First-principles data

## amorphous In2O3, O atom (of a hydroxyl; neighbours In at 2.10 Å (which has 4 O), In at 2.13 Å (5 O); H at 0.983 Å; 0.98 Å from the defect) at interstitial H (charge +1; as a hydroxyl; nearest metals In at 2.7 Å, In at 2.8 Å, In at 3.1 Å, In at 3.2 Å and In at 3.2 Å)
LAK with a full core hole on r2SCAN geometries results
remark: such values missed their lab check; a learned potential made the glass; includes a lasting rearrangement of the glass
defect-induced shift of the same atom's O K-edge onset: 1.98 eV
shift of the intensity-weighted mean energy of the O K-edge absorption vs. the same atom with the defect absent: 1.28 eV

## oxidation of a model Si(100) site by H₂O₂ in water (Si-Si bond of Si(OH)₂-Si, edge of a Si10 cage with H caps), 3 addl. explicit H2O, 1 M etchant, alt. path (not lowest found), stepwise oxidation
LC-ωPBE-D3(BJ)/SMD//B3LYP-D4 results
remark: this method missed its lab check
ΔG‡(25 °C, largest rise from reactants or any earlier minimum): 104.7 kJ mol⁻¹